We ran r²SCAN on Mg-doped Ir Σ5 (310)[001] symmetric tilt grain boundary (fcc) (area per solute atom of 0.94 nm²) (remark: this method missed its lab check) and found that its min E_seg vs. substitutional solute in bulk Ir (E_seg < 0: segregation favored) is -0.62 eV.